First-principles data

Task: estimate the HSE06 hybrid DFT result for Al4Sb3As (space group Pm-3m).
Answer: V/N 22.0 A^3/atom

Q: What does PBEsol+SOC give for BaLaCa2Pt (space group P4/mmm, no. 123) (remark: doubtful: it includes the strain energy of another functional's geometry)?
A: The heat of formation is -0.41 eV per atom.

Q: What does DFT (PBEsol) give for Sr4AsSbBr2 (space group P2/m) (remark: doubtful)?
A: The ε(0) is 14.8.

Q: What does r2SCAN meta-GGA give for Bi4Al3GaO12 (space group P-1)?
A: The V/N is 11.0 A^3/atom.

Q: What does DFT (PBEsol) give for InGaAl4N6 (space group P3m1)?
A: The speed of sound (shear waves, polycrystal) is 4.632 km/s and the Debye characteristic temperature from elastic data is 682.2 K.

Q: What does HISS give for YIn2Sc3O6 (space group C2/m, no. 12)?
A: The density of states within about 0.4 eV of the Fermi energy is 0.243 states/eV per atom and the energy relative to the composition-weighted average of YScO2 and InScO2 in their R-3m forms is 18.09 meV atom⁻¹.

Q: What does DFT (PBEsol) give for CaRuO4 (space group I41/a, no. 88) ((001) plane strained biaxially by -0.5%)?
A: The largest atomic spin magnetic moment is 0.797 Bohr magnetons, the strain energy per atom is 0.341 meV atom⁻¹ and the ⟨σ_∥⟩ (tension positive) is -0.867 GPa.

Q: What does r2SCAN meta-GGA give for Cd3Sn2Te5 (space group C2/m, no. 12)?
A: The mass per unit volume is 6.802 g/cc, the average distance from each atom to its closest neighbor is 3.052 angstrom, the a-axis length is 13.79 angstrom, the unit cell dimension b is 6.221 angstrom, the cell parameter along the c axis is 9.748 angstrom and the conventional-cell β is 134.9 degrees.

Q: What does r2SCAN meta-GGA give for CaYAg2Ga4 (space group Amm2, no. 38)?
A: The e-ph coupling constant is 0.286 and the electron mean free path at room temperature is 10.52 nm.

Task: estimate the SCAN result for Cu3ZnGa2 (space group P4/mmm, no. 123).
Answer: density of states within about 0.2 eV of the Fermi energy 0.223 states/eV per atom

Task: estimate the rev-vdW-DF2 result for MnFeCo6B4 (space group Amm2, no. 38).
Answer: net magnetic moment μ 0.87 μB/atom

Task: estimate the DFT-LDA result for Mg3Zn3S4Te2 (space group P3m1) (remark: doubtful: the cell isn't fully relaxed).
Answer: V/N 23.4 A^3/atom

Task: estimate the MACE-MPA-0 (machine-learned potential) result for MgFeO4 (space group Pnc2).
Answer: V/N 10.7 A^3/atom

Task: estimate the r2SCAN meta-GGA result for Li3Cu (space group Pmm2, no. 25) (remark: doubtful: two programs disagree under PBEsol).
Answer: V/N 14.9 A^3/atom

Task: estimate the rSCAN result for Au3NbSe2Te2 (space group Cmm2) (on the lattice of Ag3NbSe2Te2).
Answer: calculated smallest valence-to-conduction band gap at the same k-point 1.424 eV

Q: What does MACE-MPA-0 (machine-learned potential) give for PtCu3 (space group C2/m, no. 12)?
A: The V/N is 13.1 A^3/atom.